Simulation summary

DFT (r2SCAN) predicts that a (10-11)-oriented surface of CaMg<sub>2</sub>Sb<sub>2</sub> (#164) (d<sub>slab</sub> = 7.1 Å) has a surface energy of 0.78 J/m2.

PET-OMAD-S (machine-learned potential) gives the (11-20) surface of La3ScGe3 (P-6m2) (9.4 Å film) a surface energy of 0.87 J/m2.